First-principles data

orthorhombic TiCoNi2 (Amm2)
functional: r2SCAN
remark: 33% if the elements aren't told apart
share of the equilibrium shape on its main form of face: 23 %

tetragonal Pd3Al2(110) surface (I4/mmm)
functional: r2SCAN
surface energy: 1.44 J/m²

PrAg3Te3 (R-3), (11-23) surface
functional: r2SCAN
remark: 4f levels left out
ionization potential: 4.99 eV

hexagonal Nb3AsTe3(11-20) surface (P63/m)
functional: r2SCAN
surface energy: 0.91 J/m²

tetragonal CdZn3Te4 (I-42m)
functional: r2SCAN
electronic permittivity by r2SCAN: 7.77

tetragonal AgCuIn2Te4 (I-42m)
functional: r²SCAN+rVV10
density: 6.00 g/cm³
energy above competing phases: 4 meV/atom
cohesive energy: 3.15 eV/atom

tetragonal Mg8In (I4/mmm)
functional: r2SCAN
bulk modulus: 42 GPa

tetragonal Li2SrP2 (I4/mmm)
functional: r2SCAN
shear modulus: 46 GPa
Young's modulus: 106 GPa